Compound; Space group; System; Method; Remark; Energy of formation [eV per atom]; measured
InI; Fm-3m; -; PBEsol; -; -0.54; InI (orthorhombic, Cmcm): formation enthalpy = -115.9 kJ/mol (298 K)
copper(I) gallium oxide (CuGaO2); Cmmm; starting from Cmmm polymorph 1; LDA; doubtful: it includes the strain energy of another functional's geometry; -1.29; -
Rb5Cl3Br2; Immm; -; PBEsol; -; -1.93; -
Sc5InN6; P-3m1; -; LDA; -; -1.95; -
KAuH2O2; Pm; -; PBEsol; -; -0.79; -
In4P2AsSb; R3m; -; SevenNet-l3i5 (machine-learned potential); -; -0.17; -
Nb3TaN4; Pmm2; -; PBE; -; -1.11; -
SnCuAu; I4/mmm; -; PET-MAD-S 1.6 (machine-learned potential); -; -0.04; -
RbBa2V3O10; P4/mmm; -; PBE+U; -; -2.63; -
Mo3P; I-42m; -; LAK; doubtful: it includes the strain energy of another functional's geometry; -0.32; -
Ca4PBiO; I4mm; -; r2SCAN; -; -1.81; -
ZrBaTe3; P6_3/mmc; -; PET-MAD-S 1.6 (machine-learned potential); -; -1.43; -
FeMnMo4B4; P4/m; -; SevenNet-0 (machine-learned potential); -; -0.51; -
ZrNbTaHfO8; Cmm2; -; BLYP; doubtful: it includes the strain energy of another functional's geometry; -3.19; -
As2Sb2SeTe5; Cm; -; PBE+D3(BJ); -; -0.04; -
Nb4VSi; P4/mcc; -; PBE; -; -0.14; -